- beta-CoGa: GGA-PBEsol calculated band-gap energy 0.00 eV
- Cd3SSe2 [Imm2]: GGA-PBE cell volume per atom 28.7 Å³ per atom
- Pt3S2Se4 [P3m1], Br on the S site (site 2 of 2), substituted fraction x = 1/8: PBE+D3(BJ) cell parameter a 3.717 Å, c-axis lattice parameter 14.49 Å, mean dopant-site bond length (CN = 3) 2.641 Å, ΔV_atom/V_atom 2.072 %
- barium aluminum silicide Ba3Al2Si2 [Immm], (100) face, 10.6 Å thick film: GGA-PBE density of states within about 0.2 eV of the Fermi energy 0.857 states/eV per atom